Calculated properties

crystal  symmetry  system  functional  remark  surface energy γ [J/m²]
CuInY4  P2_1/m  (010)-oriented surface, 10.4-Å-thick slab  PBEsol  -  1.21
Sc2Au3Ag  P4mm  (110) surface, 5.0 Å film  PBEsol  -  1.24
Ag2Cu7  P-31m  (11-20) surface, 9.1 Å film  EAM (force field)  -  1.39
LaHfNbN3  P21/m  (100) surface, 5.6 Å film  HSE03  doubtful: it includes the strain energy of another functional's geometry  1.94
GeInTe3  P2_1/m  (010)-oriented surface, 6.4-Å-thick slab  r2SCAN  -  0.31
CoCuTi6  I4/mmm  (100)-oriented surface, 6.3-Å-thick slab  r2SCAN+rVV10  -  2.17
In3Mg2  R-3m  (10-11)-oriented surface, 11.5-Å-thick slab  HSE06  doubtful: it includes the strain energy of another functional's geometry  0.59
Al2As2InN  Cm  (010)-oriented surface, 5.6-Å-thick slab  PET-MAD-S 1.6 (machine-learned potential)  -  0.73
BaInSnZn2  P4/nmm  (100)-oriented surface, 9.3-Å-thick slab  HISS  doubtful: it includes the strain energy of another functional's geometry  0.73
AsCaNi2Si  I4mm  (100)-oriented surface, 6.0-Å-thick slab  PBEsol  -  1.38
Sc2SbBi  Pbcm  (010) surface, 7.2 Å film  LDA  doubtful: it includes the strain energy of another functional's geometry  0.96
AgInIrMg  F-43m  (110)-oriented surface, 9.1-Å-thick slab  r2SCAN+SOC  doubtful: it includes the strain energy of another functional's geometry  1.07
Cd3Zn2S5  Imm2  (100) surface, 4.0 Å film  r2SCAN  -  0.39
Hg2MgTe5Zn2  I-4m2  (100)-oriented surface, 8.9-Å-thick slab  PET-OMat-S (machine-learned potential)  -  0.17
LaNiCuSi2  P4/nmm  (100) surface, 4.1 Å film  PET-OMat-S (machine-learned potential)  -  1.23
TiTaMnIr  F-43m  (110) surface, 4.3 Å film  PBEsol  -  2.40
Au3BiSn2  P2_1/m  (010)-oriented surface, 8.4-Å-thick slab  PBEsol  -  0.57
Hf2MoN2Ti  Amm2  (010)-oriented surface, 7.5-Å-thick slab  TM  doubtful: it includes the strain energy of another functional's geometry  2.93
NbSiY  P4/nmm  (100)-oriented surface, 5.9-Å-thick slab  SOGGA  doubtful: it includes the strain energy of another functional's geometry  2.09
Sc2Mn2CSi2  I4/mmm  (100) surface, 9.4 Å film  LDA  doubtful: it includes the strain energy of another functional's geometry  1.30
Au4ZnGe  Fddd  (010) surface, 4.5 Å film  PBEsol  -  0.97
GaInSrZn2  Imm2  (010)-oriented surface, 8.7-Å-thick slab  BLYP  doubtful: it includes the strain energy of another functional's geometry  0.59
Al2S3  C2/m  (100)-oriented surface, 14.9-Å-thick slab  r2SCAN  -  0.23
Ga2HfZr  I-4m2  (001)-oriented surface, 10.1-Å-thick slab  optB88-vdW  doubtful: it includes the strain energy of another functional's geometry  1.66
AlGaGe  F-43m  (110)-oriented surface, 4.4-Å-thick slab  mBEEF  doubtful: it includes the strain energy of another functional's geometry  0.78
CaPd2Sn  P6_3/mmc  (10-10)-oriented surface, 7.9-Å-thick slab  r2SCAN+D3(BJ)-ATM  -  1.36
Ni2AgAl3  P3m1  (11-20) surface, 8.3 Å film  GAM  doubtful: it includes the strain energy of another functional's geometry  1.88
C2MoN2Zr3  Cm  (010)-oriented surface, 4.8-Å-thick slab  HSE06  doubtful: it includes the strain energy of another functional's geometry  2.86
NiPt2Si4  R-3m  (10-11)-oriented surface, 9.7-Å-thick slab  PET-OMat-S (machine-learned potential)  -  0.91
Co3Pt4W2  C2/m  (110)-oriented surface, 10.3-Å-thick slab  PBEsol  -  3.08
double perovskite La2NiO6Ru  -  (010)-oriented surface, 5.6-Å-thick slab  r2SCAN+rVV10  doubtful: it includes the strain energy of another functional's geometry  1.54
Mn2NbTa3  P4/mmm  (101)-oriented surface, 11.7-Å-thick slab  r2SCAN  -  3.15